{"compound": "Fm-3m Pt(100) on Pm-3m PdCu3(100)", "method": "r2SCAN+rVV10", "work of separation [J/m²]": 4.26, "shortest distance across [Å]": 2.47, "contact potential [eV]": 1.20}
{"compound": "Na (110) (Im-3m)/Mo3B2 (100) (P4/mbm) stack", "method": "r2SCAN+rVV10", "work of separation [J/m²]": 1.58, "shortest distance across [Å]": 2.73, "contact potential [eV]": -1.61}
{"compound": "Al (100) (Fm-3m)/KH (100) (Fm-3m) stack", "method": "r2SCAN+rVV10", "remark": "this method failed a lab check: work of separation", "work of separation [J/m²]": 0.297}
{"compound": "KYS2 (0001) (R-3m)/Ta3N5 (001) (Cmcm) stack", "method": "r2SCAN+rVV10", "work of separation [J/m²]": 0.729, "shortest distance across [Å]": 2.64, "interface dipole [eV]": -3.34}
{"compound": "Pnma MoO3(100) on R-3m CaGa2As2(10-14)", "method": "r2SCAN+rVV10", "work of separation [J/m²]": 0.905, "shortest distance across [Å]": 1.96, "interface dipole [eV]": 2.61}
{"compound": "Ti2GaN (10-11) (P63/mmc)/Ta4AlC3 (0001) (P63/mmc) stack", "method": "r2SCAN+rVV10", "work of separation [J/m²]": 4.06, "shortest distance across [Å]": 2.24, "contact potential [eV]": -0.942}
{"compound": "Ti (0001) (P63/mmc)/CuBSe2 (101) (I-42d) stack, lattice match 3", "method": "r2SCAN+rVV10", "remark": "this method failed a lab check: work of separation", "work of separation [J/m²]": 2.85}
{"compound": "Bi (0001) (R-3m)/MgGeP2 (110) (I-42d) stack", "method": "r2SCAN+rVV10", "remark": "this method failed a lab check: work of separation", "work of separation [J/m²]": 0.463}
{"compound": "MgAu (110) (Pm-3m)/Cs (110) (Im-3m) stack", "method": "r2SCAN+rVV10", "work of separation [J/m²]": 0.737, "shortest distance across [Å]": 3.41, "contact potential [eV]": 2.05}
{"compound": "HfSe2 (0001) (P-3m1)/CaAgAs (10-10) (P-62m) stack", "method": "r2SCAN+rVV10", "work of separation [J/m²]": 0.712, "shortest distance across [Å]": 2.85, "interface dipole [eV]": 1.52}
{"compound": "Fm-3m HfC(100) on P63/mmc Ru(0001), fit 2", "method": "r2SCAN+rVV10", "work of separation [J/m²]": 3.49, "shortest distance across [Å]": 2.07, "contact potential [eV]": -0.845}
{"compound": "BaZnOS (011) (Cmcm)/RbI (100) (Fm-3m) stack", "method": "r2SCAN+rVV10", "work of separation [J/m²]": 0.331, "shortest distance across [Å]": 2.91, "interface dipole [eV]": 0.180}
{"compound": "PaN (100) (Fm-3m)/Cu (100) (Fm-3m) stack", "method": "r2SCAN+rVV10", "work of separation [J/m²]": 2.44, "shortest distance across [Å]": 3.06, "contact potential [eV]": -2.01}
{"compound": "La2O3 (01-11) (P-3m1)/GeSb2Te4 (0001) (R-3m) stack", "method": "r2SCAN+rVV10", "work of separation [J/m²]": 0.368, "shortest distance across [Å]": 3.10, "interface dipole [eV]": -0.286}
{"compound": "Ti6Ge5 (110) (Ibam)/V2AlC (0001) (P63/mmc) stack", "method": "r2SCAN+rVV10", "work of separation [J/m²]": 4.51, "shortest distance across [Å]": 2.37, "contact potential [eV]": -0.427}
{"compound": "Ca4Bi2O (001) (I4/mmm)/Si (100) (Fd-3m) stack, lattice match 2", "method": "r2SCAN+rVV10", "work of separation [J/m²]": 0.955, "shortest distance across [Å]": 2.76, "interface dipole [eV]": -1.49}
{"compound": "Pb (100) (Fm-3m)/NdS (100) (Fm-3m) stack", "method": "r2SCAN+rVV10", "work of separation [J/m²]": 0.844, "shortest distance across [Å]": 3.33, "contact potential [eV]": 1.40}
{"compound": "Bi2TeO6 (110) (Cmce)/BeO (10-10) (P63mc) stack", "method": "r2SCAN+rVV10", "work of separation [J/m²]": 1.55, "shortest distance across [Å]": 1.61, "interface dipole [eV]": -0.0890}
{"compound": "Re (0001) (P63/mmc)/Fe (110) (Im-3m) stack", "method": "r2SCAN+rVV10", "work of separation [J/m²]": 5.12, "shortest distance across [Å]": 2.43, "contact potential [eV]": -0.114}
{"compound": "P63/mmc MnSb(10-10) on R-3 Mo3Te4(01-12)", "method": "r2SCAN+rVV10", "work of separation [J/m²]": 0.772, "shortest distance across [Å]": 2.65, "contact potential [eV]": -0.577}
{"compound": "GaN (10-10) (P63mc)/Cu2HgSiSe4 (110) (Pmn21) stack", "method": "r2SCAN+rVV10", "work of separation [J/m²]": 0.670, "shortest distance across [Å]": 1.97, "interface dipole [eV]": 0.173}
{"compound": "Rh2O3 (100) (Pbcn)/YTaO4 (001) (P2/c) stack", "method": "r2SCAN+rVV10", "work of separation [J/m²]": 2.40, "shortest distance across [Å]": 1.99, "interface dipole [eV]": -0.504}
{"compound": "Fddd BaAu2P4(011) on P63/mmc MoSe2(0001)", "method": "r2SCAN+rVV10", "work of separation [J/m²]": 0.374, "shortest distance across [Å]": 2.98, "interface dipole [eV]": 0.313}
{"compound": "ErMg (110) (Pm-3m)/YAlO3 (001) (Pnma) stack", "method": "r2SCAN+rVV10", "remark": "this method failed a lab check: work of separation", "work of separation [J/m²]": 2.44}
{"compound": "AlN (11-20) (P63mc)/MgSiN2 (010) (Pna21) stack", "method": "r2SCAN+rVV10", "work of separation [J/m²]": 4.89, "shortest distance across [Å]": 1.78, "interface dipole [eV]": 0.424}
{"compound": "Fm-3m Ag(110) on Pnma SrY2O4(001)", "method": "r2SCAN+rVV10", "remark": "this method failed a lab check: work of separation", "work of separation [J/m²]": 0.992}
{"compound": "Bi2OS2 (001) (P4/nmm)/CaF2 (110) (Fm-3m) stack, lattice match 2", "method": "r2SCAN+rVV10", "work of separation [J/m²]": 0.336, "shortest distance across [Å]": 3.10, "interface dipole [eV]": 0.389}
{"compound": "Zr5Ge3 (0001) (P63/mcm)/Au (111) (Fm-3m) stack", "method": "r2SCAN+rVV10", "work of separation [J/m²]": 3.44, "shortest distance across [Å]": 2.60, "contact potential [eV]": -2.47}
{"compound": "HfTe2 (0001) (P-3m1)/SrZn2P2 (0001) (P-3m1) stack", "method": "r2SCAN+rVV10", "remark": "this method failed a lab check: work of separation", "work of separation [J/m²]": 0.538}
{"compound": "Fm-3m Ag(111) on Cmc21 Al4CO4(110)", "method": "r2SCAN+rVV10", "remark": "this method failed a lab check: work of separation", "work of separation [J/m²]": 0.565}
{"compound": "Al3Sc(111) on BeO(10−10) (wurtzite structure)", "method": "r2SCAN+rVV10", "remark": "this method failed a lab check: a work of adhesion's change between two substrates", "work of separation [J/m²]": 0.510, "work of adhesion (at most twice the metal's surface energy) [J/m²]": 0.510, "contact angle [degrees]": 131}
{"compound": "TlBr (100) (Pm-3m)/MgH2 (100) (P42/mnm) stack", "method": "r2SCAN+rVV10", "work of separation [J/m²]": 0.146, "shortest distance across [Å]": 2.69, "interface dipole [eV]": 0.0152}